Calculated properties

ordered Hf₀.₂₅Ti₀.₇₅O₂ [C222, orthorhombic] by DFT (PBEsol) => formation energy -3.27 eV atom⁻¹
W₅CoRu₅Pt [Imm2, orthorhombic] by r2SCAN+rVV10 => formation energy 0.04 eV atom⁻¹
Li3Y3Pd2PtSi3 [Imm2] by DFT (LDA) (remark: doubtful: it includes the strain energy of another functional's geometry) => formation energy -0.79 eV atom⁻¹
Cs₂HfCl₄Br₂ [C2/m, monoclinic] by DFT (PBEsol) => formation energy -1.99 eV atom⁻¹
MoAl₃ [P6₃/mmc, hexagonal] by DFT (r2SCAN) => formation energy -0.17 eV atom⁻¹
AgMnS₂ [P6₃/mmc, hexagonal] by rMS-RPBEl => formation energy -0.33 eV atom⁻¹
PbBi₂ZrO₆ [R3, rhombohedral] by DFT (PBEsol) => formation energy -1.87 eV atom⁻¹
AlSnTe₃ [P3̄1m, trigonal] by r2SCAN+D3(BJ) => formation energy -0.27 eV atom⁻¹
La12CoAuIn4 [P-62m] by PET-OMat-S (machine-learned potential) => formation energy -0.37 eV atom⁻¹
Mg₃IrO₆ [R3̄, rhombohedral] by OFR2 (remark: doubtful: it includes the strain energy of another functional's geometry) => formation energy -1.89 eV atom⁻¹
NbVSi₃C₅ [P3m1, trigonal] by DFT (PBEsol) => formation energy -0.02 eV atom⁻¹
ordered Cs₀.₂₅K₀.₂₅Na₀.₅CdP [I4mm, tetragonal] by N12 => formation energy -0.21 eV atom⁻¹
Sr₂CaI₆ [C2/m, monoclinic] by rev-vdW-DF2 => formation energy -2.00 eV atom⁻¹
InCuGaF6 [P312] by PET-MAD-S 1.6 (machine-learned potential) => formation energy -2.26 eV atom⁻¹
CaInSeS [R3m, rhombohedral] by hybrid DFT (HSE06) (remark: doubtful: it includes the strain energy of another functional's geometry) => formation energy -1.19 eV atom⁻¹
ordered CaSe₀.₂₅Te₀.₇₅ [Cmmm, orthorhombic] by DFT (PBEsol) => formation energy -1.73 eV atom⁻¹
KScSiSe₂S₂ [P2₁, monoclinic] by DFT (PBEsol) => formation energy -1.23 eV atom⁻¹
IrIn2BiO8 [Cmmm] by SevenNet-l3i5 (machine-learned potential) => formation energy -1.08 eV atom⁻¹
Pd₃Mg [I4/mmm, tetragonal] by DFT (LDA) (remark: doubtful: it includes the strain energy of another functional's geometry) => formation energy -0.44 eV atom⁻¹
KTlCdSnSe4 [I222] by OFR2 => formation energy -0.71 eV atom⁻¹
FeMg₆Ge₂ [P6̄2m, hexagonal] by DFT (LDA) (remark: doubtful: it includes the strain energy of another functional's geometry) => formation energy -0.03 eV atom⁻¹
Mo3S5Se [P3m1] by DFT (LDA) (remark: doubtful: it includes the strain energy of another functional's geometry) => formation energy -1.03 eV atom⁻¹
TaCo₂B₄ [Immm, orthorhombic] by DFT (PBEsol) => formation energy -0.59 eV atom⁻¹
Zr₄Ti₂VBi [Amm2, orthorhombic] by r2SCAN+SOC => formation energy 0.01 eV atom⁻¹
Gd₃Ag₃Si₂Ge [P6̄2m, hexagonal] by PET-OMat-S (machine-learned potential) => formation energy -0.59 eV atom⁻¹
Ga₂Al₃BN₆ [R3, rhombohedral] by PET-OMat-S (machine-learned potential) => formation energy -0.99 eV atom⁻¹
MgCd₂Sc₆Pb₃ [C2/m, monoclinic] by mBEEF => formation energy -0.42 eV atom⁻¹
Ti₂AuAg [I4/mmm, tetragonal] by MACE-MPA-0 (machine-learned potential) => formation energy -0.15 eV atom⁻¹
MnFePtNi [Imm2, orthorhombic] by MACE-MPA-0 (machine-learned potential) => formation energy -0.17 eV atom⁻¹
Hg₃Zn₄Te₇ [Cm, monoclinic] by DFT (PBEsol) => formation energy -0.28 eV atom⁻¹
Mg₂ZrAu₂Ga₂ [R3̄m, rhombohedral] by PET-MAD-S 1.6 (machine-learned potential) => formation energy -0.53 eV atom⁻¹
GaAl₂B₂P₄N [Imm2, orthorhombic] by DFT (r2SCAN) => formation energy -0.39 eV atom⁻¹